DFT results

Be3Mg3SeTe5 (P3m1) by HSEsol → calculated Eg (direct) 2.746 eV, harmonic average of the effective mass of holes over crystal directions 0.513 mₑ
La₄PtO₈ (Cmmm) by hybrid DFT (HSE06) → calculated Eg (direct) 3.546 eV
In₂HfSiO₇ (Cm) by GW (G0W0@HSE06) → calculated Eg (direct) 5.237 eV
CsNa₃S₂ (P4̄m2) by hybrid DFT (HSE06) → calculated Eg (direct) 3.055 eV, harmonic average of the effective mass of holes over crystal directions 1.611 mₑ
C₄H₈N₂O₂Se (P1̄), +1.5% strain applied along the [010] axis by HSE06+D3 → calculated Eg (direct) 3.535 eV, harmonic average of the effective mass of holes over crystal directions 4.112 mₑ, σ (uniaxial, tension positive) 0.132 GPa
Ca5O4Se (C2/m) by evGW0@r2SCAN → calculated Eg (direct) 3.661 eV
Sr₃ZrTi₂O₉ (Cmmm), pressure: 6 GPa by evGW@r2SCAN → calculated Eg (direct) 5.115 eV
Ga2B2P3Sb (R3m), on the lattice of Al2B2P3Sb by DFT (PBEsol) → calculated Eg (direct) 0.561 eV
Hf₃PtS₂Se₆ (P2/m) by r2SCAN50 → calculated Eg (direct) 3.151 eV
Al₂Ga₂SnO₈ (C2/m) by DFT (PBEsol) → calculated Eg (direct) 2.886 eV
CdGaSbS (R3m), +1.5% (112̄0) biaxial strain by hybrid DFT (HSE06) → calculated Eg (direct) 0.664 eV
Ba₃SrZn₃Br₁₄ (P31m) by HSE12s → calculated Eg (direct) 4.311 eV
alpha-WSnO₄, [001], [100] shear strain component = +1.5% by hybrid DFT (HSE06) → calculated Eg (direct) 2.223 eV, energy relative to the unstrained structure 0.316 meV per atom, σ_shear 0.386 GPa [experimental value: unstrained WSnO4 (β, cubic, P213): band gap = 2.6 eV]
Pb₃Mg₃SSe₅ (P3m1), [0001], [11̄00] shear strain component = +3% by hybrid DFT (HSE06) → calculated Eg (direct) 1.402 eV, energy relative to the unstrained structure 2.776 meV per atom, σ_shear 1.226 GPa
alpha-bismuth trifluoride by WC → calculated Eg (direct) 4.207 eV
PbS (P63mc), +2% biaxial strain in the (0001) plane, other dimensions held by r2SCAN+rVV10 → calculated Eg (direct) 0.552 eV [experimental value: unstrained PbS (rocksalt, Fm-3m): smallest direct gap = 0.41 eV (300 K)]